Calculated properties

Crystal & System & Method & Remark & ⟨d⟩ of the stretching bonds [Å] \\
\hline
hydroxylated (101) face of α-cristobalite SiO$_2$ with 4.9 OH nm⁻² present as single silanols & band of the O-H stretch of hydrogen-bonded OH bonded to Si (one mode per cell) at the reacting site after the step O-HfBr3* + NH3 → O-HfBr2(NH2)* + HBr (earlier: HfBr4 binds at O-H and loses Br as HBr), cell covering 1.6 square nanometres & HSE06-D3(BJ) & the product may have lower forms & 0.986 \\